Computed values

Calculations on the (100) surface of Ag2In2Sn [P4/mbm] (16.4 Å film) with OFR2 (remark: doubtful) yield a density of states within about 0.2 eV of the Fermi level of 0.362 states/eV per atom.

Calculations on TiV₂N [P4/nmm, No. 129] with PBEsol yield a density of states within about 0.4 eV of the Fermi level of 0.797 states/eV per atom.

Calculations on neutral V_Si (site 1 of 3) in La₂RhNi₃Si₄ [P-4m2, No. 115] (supercell size: 30 atoms) with r²SCAN+rVV10 yield a density of states within about 0.4 eV of the Fermi level of 0.587 states/eV per atom.

Calculations on Pb_Zr in Zr₃O [R-3c, No. 167] (1 out of 24) with r²SCAN+SOC (remark: doubtful: it includes the strain energy of another functional's geometry) yield a substitution energy of 1.23 eV.

Calculations on the (110) SrLaCoH₆ surface [F-43m, No. 216] (10.3 Å thin film) with r2SCAN (remark: doubtful: it includes the strain energy of another functional's geometry) yield a surface energy of 0.84 J/m².

Calculations on the (100) FrVTe₂ surface [C2/c, No. 15] (11.3 Å thin film) with HSE06 yield a theoretical band gap of 0.00 eV.

Calculations on the (11-20) MgCuAs surface [P3m1, No. 156] (6.2 Å thin film) with HSE03 yield a theoretical smallest direct gap of 0.533 eV.

With PBEsol, we obtain for the (100) TiCuGeSi surface [P4/nmm, No. 129] (7.2 Å thin film) (remark: doubtful) a density of states within about 0.2 eV of the Fermi level of 0.641 states/eV per atom.

Calculations on Zn_Au in Pd₂AuIn [P4/mmm, No. 123] (1 out of 8) with PBEsol yield a substitution energy of -0.30 eV.

With SG4, we obtain for neutral V_Mg (site 3 of 5) in ordered Mg₇In₀.₅Ga₀.₅ [P4/mmm, No. 123] (relative to the pure elements, supercell of 64 atoms) (remark: doubtful: it includes the strain energy of another functional's geometry) a defect formation energy of 0.66 eV.

With r2SCAN, we obtain for Ge_Sb (site 2 of 2) in ordered Ga₀.₂₅Al₀.₇₅P₀.₅Sb₀.₅ [Cm, No. 8] (1 out of 12) a substitution energy of 0.76 eV.

Calculations on ordered K₀.₅Rb₀.₅PtF₆ [R-3m, No. 166] with OFR2 yield a density of states within about 0.4 eV of the Fermi level of 0.921 states/eV per atom.

With LDA, we obtain for the (11-20) Ca₄MgTe₅ surface [R-3m, No. 166] (8.8 Å thin film) a theoretical band gap of 1.64 eV.

With r2SCAN, we obtain for Fe2Pd2Ni3Pt3 [P1] a density of states within about 0.4 eV of the Fermi level of 0.743 states/eV per atom, a spin polarisation near the Fermi level of -55.49 %, a largest spin moment on one atom of 3.328 μB and an energy of mixing from FePdNi3 and FePdPt3 in the P-1 structure of -35.27 meV/atom.

Calculations on Ta_Pb in rock salt PbSe (1 out of 16) with r2SCAN (remark: doubtful: the moment doesn't fit the electron count, so bands are partly filled on this k-mesh) yield a net spin moment of the cell of 2.794 μB and a largest spin moment on one atom of 1.446 μB.

With HSE06, we obtain for Li_Fe (8-fold site) in xifengite (Fe₅Si₃) (3.33% Li-doped) a density of states within about 0.4 eV of the Fermi level of 0.251 states/eV per atom, a spin polarisation near the Fermi level of -24.65 %, a net spin moment of the cell of 61.91 μB and a largest spin moment on one atom of 2.641 μB.

With revPBE0, we obtain for P_S (site 2 of 2) in ordered CuBS₁.₅Se₀.₅ [C2, No. 5] (1 out of 12) a theoretical widest gap near the Fermi level of 1.548 eV, a theoretical gap between filled and empty levels of 1.505 eV, a net spin moment of the cell of 1 μB and a largest spin moment on one atom of 0.196 μB.

With PBEsol, we obtain for Cu3In2 [P-3m1] a lowest optical phonon at the zone centre (negative if imaginary) of 82.32 cm⁻¹.

With r²SCAN+SOC, we obtain for MgPt₃Ga₃ [R-3, No. 148] (remark: doubtful: it includes the strain energy of another functional's geometry) an energy of formation of -0.69 eV per atom.

Calculations on In₈Sn₃ [C2/m, No. 12] with r2SCAN yield a lattice constant a of 10.93 Å, a lattice constant b of 4.825 Å, a lattice constant c of 11.38 Å, a density of 7.231 g/cm³, a mean distance to the nearest neighbour of 3.274 Å and a β of the conventional cell of 102.5 °.

Calculations on S_As (site 3 of 4) in ordered In₁.₅Al₁.₅NAs₂ [P3m1, No. 156] (1 out of 12) with r2SCAN yield a lattice constant a of 3.901 Å, a lattice constant c of 19.18 Å, a mean distance from the doped site to its 4 nearest neighbours of 2.444 Å and a change in volume per atom of 0.314 %.

Calculations on Y₄Au₅In [P4/mmm, No. 123] with HSE03 yield a theoretical band gap of 0.00 eV.

With PET-OMat-S (machine-learned potential), we obtain for GdRu₂B₂ [Fddd, No. 70] a volume of 14.6 Å³ per atom.

With PBEsol, we obtain for La₂AgCu₃As₄ [C222, No. 21] a density of states within about 0.4 eV of the Fermi level of 0.228 states/eV per atom.